rev-vdW-DF2 predicts that an atomic Cl adlayer on Si-terminated C49-TiSi2(021) (a < c < b) (1.36 nm² surface supercell) (remark: not checked against measurements; the surface itself rearranges; at best metastable in rev-vdW-DF2; may be far too high, as forms that rebuild the surface were set aside) has a mean formation energy per adsorbate (11.1 per nm², against Cl2(g)) of -1.89 eV.

RPBE ΔSCF on r2SCAN+rVV10 geometries gives an N atom (bonded to 2 C, and to 2 Mo of the surface) of intact adsorbed imidazole on Mo(110) with half a monolayer of O adsorbed at three-fold hollows in a (2×1) pattern (coverage = 0.89/nm2) (remark: its lab check passed, but had no case like this; at best metastable, as a reacted form is lower) a core-level N 1s binding energy (from the Fermi level, calibrated to one measured line) of 399.69 eV.